W (bcc) sigma-5 (310)[001] symmetric tilt boundary containing Mg, solute swapped for a W atom 1.2 Å from the plane of the boundary, one per 0.79 nm² of boundary area | r²SCAN (remark: this method missed its lab check) | segregation energy from a substitutional site in bulk W (negative if bound) -0.29 eV